At the r²SCAN level, the (010) surface of Ca3PdCu (P21/m) (6.3 Å film) shows a mean distance to the nearest neighbour of 2.765 Å, a distance between the film's outermost nuclei of 6.022 Å and a shortest distance between two atoms of 2.381 Å. According to HSE, Au on the Al site in CaF2-type platinum dialuminide (sublattice concentration 1/16) has a density of states within about 0.4 eV of the Fermi level of 0.337 states/eV per atom. According to SevenNet-l3i5 (machine-learned potential), monoclinic Ge1 Pt10 Si4 (C2/m) has a volume of 16.2 Å³/atom. At the PET-OMat-S+D3(BJ) (machine-learned potential) level, Br on the Se site (next to 3 Hf) in trigonal Hf2 S4 Se2 Zr1 (P3m1) (sublattice concentration 1/8) shows a substitution energy of -0.45 eV. At the r²SCAN level, Fe substituting for Ti in Sn2TiO4 (P42/mbc) (1 in 4) shows a lattice constant a of 8.446 Å, a lattice constant c of 5.963 Å, a mean distance from the doped site to its 6 nearest neighbours of 2.035 Å and a change in volume per atom of -1.375 %. According to N12, Ru3As2 (P-3m1) has a calculated band gap of 0.00 eV. At the r²SCAN level, cubic B1 Ir6 Y2 (Fm-3m) shows a density of 16.15 g/cm³, a mean distance to the nearest neighbour of 2.295 Å, a lattice constant a of 8.203 Å and a mean distance from Y to its 12 nearest neighbours of 2.901 Å. According to GGA-PBEsol, β-YF3-type gadolinium fluoride(0 1 0) surface (10.4-Å-thick slab) has an ionization energy of 8.80 eV.